DFT results

- orthorhombic K4AgAt3 [Cmmm]: r2SCAN+rVV10 shifted to the HSE06 gap calculated absorption onset relative to the band gap 0.01 eV, direct absorption edge (α = 10 μm⁻¹) 2.84 eV, absorption coefficient at 589 nm from direct transitions 0.00 per μm, theoretical maximum power conversion efficiency of a 0.5 μm thick solar cell from direct absorption 17.5 %
- TlAuSnS3 [P21/m]: r2SCAN+rVV10 shifted to the HSE06 gap calculated absorption onset relative to the band gap 0.60 eV, direct absorption edge (α = 10 μm⁻¹) 2.37 eV, absorption coefficient at 589 nm from direct transitions 3.8 per μm, theoretical maximum power conversion efficiency of a 0.5 μm thick solar cell from direct absorption 15.6 %
- tetragonal Cu10Mn2Sb4S13 [I-42m]: r2SCAN shifted to the HSE06 gap calculated absorption onset relative to the band gap 0.25 eV, direct absorption edge (α = 10 μm⁻¹) 2.01 eV, absorption coefficient at 589 nm from direct transitions 14 per μm, theoretical maximum power conversion efficiency of a 0.5 μm thick solar cell from direct absorption 21.8 %
- Rb3ScBi2 [Ibam]: r2SCAN shifted to the HSE06 gap + spin-orbit coupling calculated absorption onset relative to the band gap 0.54 eV, direct absorption edge (α = 10 μm⁻¹) 1.59 eV, absorption coefficient at 589 nm from direct transitions 21 per μm, theoretical maximum power conversion efficiency of a 0.5 μm thick solar cell from direct absorption 15.8 %
- V4Co5As5 [I-4]: r2SCAN shifted to the HSE06 gap calculated absorption onset relative to the band gap 0.28 eV, direct absorption edge (α = 10 μm⁻¹) 2.15 eV, absorption coefficient at 589 nm from direct transitions 7.6 per μm, theoretical maximum power conversion efficiency of a 0.5 μm thick solar cell from direct absorption 20.2 %
- WMo2Br12 [P-31m]: r2SCAN+U+rVV10 shifted to the HSE06 gap calculated absorption onset relative to the band gap 0.03 eV, direct absorption edge (α = 10 μm⁻¹) 1.55 eV, absorption coefficient at 589 nm from direct transitions 23 per μm, theoretical maximum power conversion efficiency of a 0.5 μm thick solar cell from direct absorption 32.0 %
- rhombohedral NaGdPo2 [R-3m]: r2SCAN+rVV10 shifted to the HSE06 gap calculated absorption onset relative to the band gap 0.30 eV, direct absorption edge (α = 10 μm⁻¹) 2.50 eV, absorption coefficient at 589 nm from direct transitions 3.7 per μm, theoretical maximum power conversion efficiency of a 0.5 μm thick solar cell from direct absorption 21.5 %
- rhombohedral RhTe6Br3 [R-3c]: r2SCAN shifted to the HSE06 gap + spin-orbit coupling calculated absorption onset relative to the band gap 0.29 eV, direct absorption edge (α = 10 μm⁻¹) 1.97 eV, absorption coefficient at 589 nm from direct transitions 17 per μm, theoretical maximum power conversion efficiency of a 0.5 μm thick solar cell from direct absorption 24.1 %
- orthorhombic NaCuSc2Se4 [Cmcm]: r2SCAN shifted to the HSE06 gap calculated absorption onset relative to the band gap 0.52 eV, direct absorption edge (α = 10 μm⁻¹) 2.66 eV, absorption coefficient at 589 nm from direct transitions 2.7 per μm, theoretical maximum power conversion efficiency of a 0.5 μm thick solar cell from direct absorption 20.1 %
- Ca6NiN5 [P63/mcm]: r2SCAN shifted to the HSE06 gap calculated absorption onset relative to the band gap 0.09 eV, direct absorption edge (α = 10 μm⁻¹) 1.72 eV, absorption coefficient at 589 nm from direct transitions 18 per μm, theoretical maximum power conversion efficiency of a 0.5 μm thick solar cell from direct absorption 29.0 %
- triclinic C22H10Cl4N2 [P-1]: r2SCAN+rVV10 shifted to the HSE06 gap calculated absorption onset relative to the band gap 0.02 eV, direct absorption edge (α = 10 μm⁻¹) 2.14 eV, theoretical maximum power conversion efficiency of a 0.5 μm thick solar cell from direct absorption 16.2 %
- CdAuO2 [P-1]: r2SCAN shifted to the HSE06 gap calculated absorption onset relative to the band gap 0.63 eV, direct absorption edge (α = 10 μm⁻¹) 3.32 eV, absorption coefficient at 589 nm from direct transitions 0.00 per μm, theoretical maximum power conversion efficiency of a 0.5 μm thick solar cell from direct absorption 5.6 %
- rhombohedral HgMo(SO4)2 [R-3]: r2SCAN+U shifted to the HSE06 gap calculated absorption onset relative to the band gap 0.02 eV, direct absorption edge (α = 10 μm⁻¹) 1.27 eV, absorption coefficient at 589 nm from direct transitions 7.6 per μm, theoretical maximum power conversion efficiency of a 0.5 μm thick solar cell from direct absorption 22.5 %
- tetragonal MgCdGe2P4 [I-4]: r2SCAN shifted to the HSE06 gap calculated absorption onset relative to the band gap 0.14 eV, direct absorption edge (α = 10 μm⁻¹) 2.75 eV, absorption coefficient at 589 nm from direct transitions 0.00 per μm, theoretical maximum power conversion efficiency of a 0.5 μm thick solar cell from direct absorption 16.0 %
- AgBiSnS3 [P21/m]: r2SCAN shifted to the HSE06 gap + spin-orbit coupling calculated absorption onset relative to the band gap 0.05 eV, direct absorption edge (α = 10 μm⁻¹) 1.73 eV, absorption coefficient at 589 nm from direct transitions 28 per μm, theoretical maximum power conversion efficiency of a 0.5 μm thick solar cell from direct absorption 31.4 %
- NaAgMoCl6 [P-31c]: r2SCAN+U shifted to the HSE06 gap calculated absorption onset relative to the band gap 0.20 eV, direct absorption edge (α = 10 μm⁻¹) 3.04 eV, absorption coefficient at 589 nm from direct transitions 2.5 per μm, theoretical maximum power conversion efficiency of a 0.5 μm thick solar cell from direct absorption 23.7 %
- monoclinic AgPb5Cl12 [C2/m]: r2SCAN+rVV10 shifted to the HSE06 gap calculated absorption onset relative to the band gap 0.01 eV, direct absorption edge (α = 10 μm⁻¹) 5.08 eV, absorption coefficient at 589 nm from direct transitions 1.8 per μm, theoretical maximum power conversion efficiency of a 0.5 μm thick solar cell from direct absorption 23.2 %
- monoclinic AgCuF4 [C2/c]: r2SCAN shifted to the HSE06 gap calculated absorption onset relative to the band gap 0.13 eV, direct absorption edge (α = 10 μm⁻¹) 1.39 eV, absorption coefficient at 589 nm from direct transitions 50 per μm, theoretical maximum power conversion efficiency of a 0.5 μm thick solar cell from direct absorption 29.0 %
- monoclinic K2Np2VS6 [C2/m]: r2SCAN+rVV10 shifted to the HSE06 gap calculated absorption onset relative to the band gap 0.05 eV, direct absorption edge (α = 10 μm⁻¹) 2.15 eV, absorption coefficient at 589 nm from direct transitions 9.2 per μm, theoretical maximum power conversion efficiency of a 0.5 μm thick solar cell from direct absorption 30.5 %
- Ti2Ni2AlSb [I-42d]: r2SCAN shifted to the HSE06 gap calculated absorption onset relative to the band gap 0.18 eV, direct absorption edge (α = 10 μm⁻¹) 1.42 eV, absorption coefficient at 589 nm from direct transitions 67 per μm, theoretical maximum power conversion efficiency of a 0.5 μm thick solar cell from direct absorption 22.9 %
- trigonal RbKSn2Bi2 [P3m1]: r2SCAN shifted to the HSE06 gap + spin-orbit coupling calculated absorption onset relative to the band gap 0.09 eV, direct absorption edge (α = 10 μm⁻¹) 1.18 eV, absorption coefficient at 589 nm from direct transitions 38 per μm, theoretical maximum power conversion efficiency of a 0.5 μm thick solar cell from direct absorption 0.4 %
- monoclinic RbCuMnCl5 [C2/c]: r2SCAN+U+rVV10 shifted to the HSE06 gap calculated absorption onset relative to the band gap 0.08 eV, direct absorption edge (α = 10 μm⁻¹) 1.33 eV, absorption coefficient at 589 nm from direct transitions 13 per μm, theoretical maximum power conversion efficiency of a 0.5 μm thick solar cell from direct absorption 30.6 %
- tetragonal barium hafnium sulfide (BaHfS3) [P4/mbm]: r2SCAN shifted to the HSE06 gap calculated absorption onset relative to the band gap 0.37 eV, direct absorption edge (α = 10 μm⁻¹) 2.46 eV, absorption coefficient at 589 nm from direct transitions 2.1 per μm, theoretical maximum power conversion efficiency of a 0.5 μm thick solar cell from direct absorption 18.3 %
- triclinic AgBr4Cl [P-1]: r2SCAN+rVV10 shifted to the HSE06 gap calculated absorption onset relative to the band gap 0.14 eV, direct absorption edge (α = 10 μm⁻¹) 2.65 eV, absorption coefficient at 589 nm from direct transitions 0.00 per μm, theoretical maximum power conversion efficiency of a 0.5 μm thick solar cell from direct absorption 13.4 %